Computed values

| crystal | case | theory | remark | core-level In 3d binding-energy shift (relative to its element's mean in the defect-free film) [eV] |
|---|---|---|---|---|
| amorphous InGaZnO4 (cooled at 3 K/ps) | In atom (neighbours O at 2.08, 2.12, 2.22 and 2.55 Å; H at 1.73 Å; nearest metal Zn at 3.09 Å; 1.73 Å from the defect) at an O vacancy holding two H (charge 0; as two H on metals; the missing O was bonded to 1 In, 1 Ga and 1 Zn; nearest metals Zn at 2.1 Å, In at 2.1 Å, Zn at 2.7 Å, Ga at 3.0 Å and Ga at 3.1 Å) | r²SCAN ΔSCF | not checked against measurements; a learned potential made the glass | 0.00 |
| amorphous In-Ga-O with In:Ga = 1:1 | In atom (neighbours O at 2.08, 2.18, 2.20, 2.31 and 2.34 Å; H at 1.81 Å; nearest metal Ga at 3.10 Å; 1.81 Å from the defect) at an O vacancy holding one H (charge +1; as H on metal; the missing O was bonded to 3 In; nearest metals In at 2.0 Å, In at 2.2 Å, In at 2.5 Å, Ga at 3.4 Å and In at 3.4 Å) | r²SCAN ΔSCF | not checked against measurements; a learned potential made the glass; without the cell's charged background, about 0.2 eV higher per unit of positive charge | 0.31 |
| non-crystalline In–Ga–Zn oxide with [In]:[Ga]:[Zn] = 4:2:3 | In atom (with a share of the trapped electrons; neighbours O at 2.18, 2.23, 2.23, 2.24 and 2.41 Å; nearest metal Zn at 2.85 Å; 4.45 Å from the defect) at interstitial H (charge -1; as a hydroxyl; nearest metals Zn at 2.6 Å, In at 2.6 Å, In at 2.7 Å, Ga at 2.8 Å and Ga at 3.1 Å) | r²SCAN ΔSCF | not checked against measurements; a learned potential made the glass; it may ionize in a larger cell; metals trap two of the electrons, and in HSE06 such forms are almost never as stable as charge +1; without the cell's charged background, about 0.2 eV higher per unit of positive charge | -0.76 |
| a-In2O3 | In atom (neighbours O at 2.09, 2.12, 2.14, 2.17 and 2.20 Å; nearest metal In at 3.09 Å; 2.15 Å from the defect) at an O vacancy (charge +2; the missing O was bonded to 3 In; nearest metals In at 2.2 Å, In at 2.6 Å, In at 2.7 Å, In at 3.4 Å and In at 3.7 Å) | LAK ΔSCF on r²SCAN geometries | not checked against measurements; a learned potential made the glass; includes a lasting rearrangement of the glass; without the cell's charged background, about 0.2 eV higher per unit of positive charge | 0.71 |